First-principles data

With a thermal average over PBEsol's bands (fitted to HSE06's), we obtain for chalcopyrite AGS (I4̄2d, tetragonal) an electrons' conductivity mass on HSE06's bands of 0.203 mₑ.
Calculations on TaScGe (P4/nmm, tetragonal) with r²SCAN+rVV10 yield a volume of 18.8 Å³/atom.
Calculations on the (100) facet of InAgSiTe₄ (I4̄, tetragonal) with r²SCAN+rVV10 yield a surface energy of 0.45 J/m2.
Calculations on Bi₂LaCs₃O₆ (P3̄m1, trigonal) with HSE06 yield a calculated band gap of 4.02 eV.